Computed values

A neutral As atom on N's site in clean InN(0001) 2x2, In adatom model (in-plane supercell area 1.30 nm²) was studied in rev-vdW-DF2//r2SCAN+rVV10 (remark: r2SCAN+rVV10 missed its lab check; includes a rearrangement of the surface), where its ΔE(6→4), negative when favorable equals -0.30 eV.
A surface Ge atom (bonded to 2 Ge, and to C of the adsorbate; 0.6 Å below the adsorbate-free surface's top heavy atom) beside reacted CH2 (inserted into a surface Ge-Ge bond) on bare Ge(100) slab with p(2×2) dimer buckling (surface concentration Γ = 0.78 nm⁻²) was studied in r2SCAN ΔSCF on r2SCAN+rVV10 geometries (remark: a 3p hole stands in for the 3d one; other products may be lower), where its Ge 3d5/2 core-level shift excluding final-state screening, relative to the same line of the substrate equals 0.40 eV.
SiH₃SiH₂SiH₂* → SiH₃SiH₂* + SiH₂* on the Mo/Si-terminated tetragonal MoSi₂(110) surface was studied in harmonic transition-state theory on r2SCAN+rVV10//rev-vdW-DF2 (remark: the same calculation in rev-vdW-DF2 missed its lab check on barriers; an adsorbate has partly split), where its log10 k_b (s⁻¹ per site, unit coverages) at 300 °C equals 6.3.
the elementary step HCOOH* → HCOO* + H* on the Rh(111) surface precovered by 2.5 Me-amd nm⁻² (1.57 nm² cell, Me-amd: N,N'-dimethylacetamidinate) was studied in RPBE//rev-vdW-DF2 (remark: any barrier to entering the layer is left out), where its E_TS relative to the gas-phase reactant equals 0.58 eV.
Within r2SCAN meta-GGA, GaSb (F-43m) with Cd on 3.12% of the Ga sites (5.5×10²⁰ cm⁻³) (periodic array of neutral dopants, at the undoped r2SCAN+rVV10 lattice, no spin-orbit coupling) (remark: the same calculation in HSE06 missed its lab check) is found to have a calculated E_g(doped) − E_g(undoped), taken between host-like band edges of -0.025 eV.
An O atom (neighbours Ga at 1.84 Å (which has 4 O), Ga at 1.86 Å (4 O), Zn at 2.01 Å (5 O)) in a-InGaZnO (In:Ga:Zn = 2:3:1) (quenched structure 3, no defects, broadening of 1 eV, energy axis shifted so the ZnO peak matches experiment) was studied in LAK with a full core hole on r2SCAN geometries (remark: such values missed their lab check; a learned potential made the glass), where its O K-edge XANES onset energy at σ = 0.25 Mb equals 532.43 eV, its centroid energy of the O K-edge absorption spectrum between 528 and 548 eV equals 538.80 eV, its O K-edge XANES peak energy (peak 1 of 3) equals 534.0 eV, its position of the 2nd of 3 oxygen K-edge absorption peaks equals 537.4 eV and its O K-edge XAS peak energy E_peak (3rd of 3) equals 544.9 eV.
interstitial F in amorphous In-Ga-Zn-O with an In:Ga:Zn atomic ratio of 3:2:1 (charge -1 cell, F ion (fluoride) at 2.06 Å and 2.16 Å from Zn and 2.58 Å from In) was studied in r2SCAN meta-GGA (remark: a learned potential made the glass), where its highest harmonic vibrational frequency of the defect atoms (host fixed) equals 348 cm-1 and its net charge on that F (Bader partitioning) equals -0.82 e.
c-[CH(CH₂CH₃)CH₂CH₂CH₂CH₂] adsorbed on Ni₂Al₃(101̄1) with Al termination was studied in r2SCAN+rVV10//rev-vdW-DF2 (remark: the same calculation in rev-vdW-DF2 missed its lab check on binding energies), where its Gibbs adsorption energy within the harmonic approximation at 200 °C and 10 Pa equals 0.65 eV, its Gibbs adsorption energy within the harmonic approximation at 300 °C and 10 Pa equals 0.90 eV and its Gibbs adsorption energy within the harmonic approximation at 400 °C and 10 Pa equals 1.14 eV.